GaAlP2 [R3m], neutral Al-on-P antisite (next to 3 Ga and 1 P), 28-atom cell
functional: LDA
net spin magnetic moment per cell: 0.000 μB
maximum site-projected spin moment: 0.000 μB

ferroelectric LN, neutral vacant Nb site (Va_Nb), 40-atom cell
functional: GGA-PBEsol
net spin magnetic moment per cell: 5 μB
maximum site-projected spin moment: 0.821 μB

MoSeS [P-3m1], Bi substituting for Mo (next to 6 S), 1 in 12
functional: PBE+D3(BJ)
remark: doubtful
net spin magnetic moment per cell: 0.150 μB
maximum site-projected spin moment: 0.045 μB

As (arsenic), substitutional Te dopant (Te_As) in a sheet, under +2% of biaxial strain in its plane, 1 in 32
functional: LDA
remark: doubtful
net spin magnetic moment per cell: 0.500 μB
maximum site-projected spin moment: 0.060 μB

ZnCd3Se3Te [P3m1], substitutional Bi impurity at the Te site (Bi_Te), 1 in 4
functional: revPBE
remark: doubtful: the moment doesn't fit the electron count, so bands are partly filled on this k-mesh
net spin magnetic moment per cell: 0.556 μB
maximum site-projected spin moment: 0.252 μB

SrAs2O6 [P-31m], Si substituting for As, 1 in 6
functional: GGA-PBEsol
net spin magnetic moment per cell: 1 μB
maximum site-projected spin moment: 0.106 μB

HfSSe [P3m1], substitutional Cl impurity at the Se site (Cl_Se) (site 1 of 4), 25% Cl
functional: PBE+D3(BJ)
remark: doubtful
net spin magnetic moment per cell: 0.263 μB
maximum site-projected spin moment: 0.084 μB

Nb2YLaO8 [C2], substitutional Zr impurity at the Nb site (Zr_Nb) (site 2 of 2), 25% Zr
functional: r²SCAN+rVV10
net spin magnetic moment per cell: 1 μB
maximum site-projected spin moment: 0.237 μB

CuCrS2 (copper chromium disulfide) [R3m], neutral vacant Cu site (Va_Cu), 28-atom cell
functional: GGA-PBEsol
net spin magnetic moment per cell: 20 μB
maximum site-projected spin moment: 2.543 μB

Al5GaP6 [Cm], neutral vacant P site (Va_P) (site 5 of 6), 36-atom cell
functional: GGA-PBE
remark: doubtful
net spin magnetic moment per cell: 0.248 μB
maximum site-projected spin moment: 0.030 μB

alpha-cristobalite silicon dioxide [P4_12_12], substitutional Ga impurity at the Si site (Ga_Si), 25% Ga
functional: SCAN
net spin magnetic moment per cell: 1 μB
maximum site-projected spin moment: 0.164 μB

AlInN2 [P3m1], substitutional Cd impurity at the In site (Cd_In) (site 3 of 3), 16.7% Cd
functional: GGA-PBEsol
remark: doubtful: the moment doesn't fit the electron count, so bands are partly filled on this k-mesh
net spin magnetic moment per cell: 0.519 μB
maximum site-projected spin moment: 0.318 μB

BN (boron nitride) [P-6m2], neutral B self-interstitial (B_i), 48-atom cell
functional: optB86b-vdW
net spin magnetic moment per cell: 1 μB
maximum site-projected spin moment: 0.268 μB

Ta2O5 (tantalum(V) oxide) [Cmmm], neutral vacant Ta site (Va_Ta), 28-atom cell
functional: LDA
remark: doubtful: the moment doesn't fit the electron count, so bands are partly filled on this k-mesh
net spin magnetic moment per cell: 2.105 μB
maximum site-projected spin moment: 0.591 μB

Mo4SSeTe6 [Pm], substitutional Bi impurity at the Mo site (Bi_Mo) (site 1 of 4), 1 in 8
functional: r²SCAN+rVV10
remark: doubtful
net spin magnetic moment per cell: 0.114 μB
maximum site-projected spin moment: 0.083 μB

ilmenite-type sodium niobium oxide, neutral vacant Nb site (Va_Nb), 40-atom cell
functional: GGA-PBE
net spin magnetic moment per cell: 5 μB
maximum site-projected spin moment: 0.960 μB

MgV2O6 (magnesium metavanadate) [C2/m], neutral Mg on the vanadium site (Mg_V), 27-atom cell
functional: GGA-PBEsol
net spin magnetic moment per cell: 0.999 μB
maximum site-projected spin moment: 0.399 μB

Ge3SiO8 [Cmmm], substitutional Bi impurity at the Ge site (Bi_Ge) (site 1 of 2), 1 in 6
functional: GGA-PBE
remark: doubtful
net spin magnetic moment per cell: 0.250 μB
maximum site-projected spin moment: 0.059 μB

Sn3Ge3Si4 [Cm], neutral vacant Sn site (Va_Sn) (next to 3 Ge and 1 Si), 30-atom cell
functional: GGA-PBEsol
net spin magnetic moment per cell: 0.005 μB
maximum site-projected spin moment: 0.000 μB

MnCdO2 [C2/m], neutral vacant Cd site (Va_Cd), 32-atom cell
functional: GGA-PBE
remark: doubtful: the moment doesn't fit the electron count, so bands are partly filled on this k-mesh
net spin magnetic moment per cell: 2.479 μB
maximum site-projected spin moment: 4.389 μB

B2SbAs [R3m], neutral vacant B site (Va_B) (next to 1 As and 3 Sb), 32-atom cell
functional: PBEsol0
remark: doubtful
net spin magnetic moment per cell: 0.250 μB
maximum site-projected spin moment: 0.072 μB

MgGeN2 (magnesium germanium nitride) [P3m1], neutral vacant N site (Va_N) (next to 1 Ge and 3 Mg), under -2.25% of biaxial strain in the (0001) plane (on the ordered crystal's own axes), 36-atom cell
functional: GGA-PBEsol
remark: doubtful: the moment doesn't fit the electron count, so bands are partly filled on this k-mesh
net spin magnetic moment per cell: 0.777 μB
maximum site-projected spin moment: 0.035 μB

Al2GaInO6 [R3], neutral vacant Ga site (Va_Ga), 40-atom cell
functional: GGA-PBE
net spin magnetic moment per cell: 2.998 μB
maximum site-projected spin moment: 0.368 μB

Nb2LiNaO6 [R3], neutral vacant Li site (Va_Li), 40-atom cell
functional: GGA-PBE
net spin magnetic moment per cell: 0.957 μB
maximum site-projected spin moment: 0.064 μB